C$_{4}$V$_{5}$Zr (P3m1), in the ZrTi$_{5}$C$_{4}$ lattice; MS1; calculated band gap E$_{g}$: 0.00 eV
BeMg$_{3}$N$_{2}$O (P4/mmm); LDA (VWN); calculated band gap E$_{g}$: 1.30 eV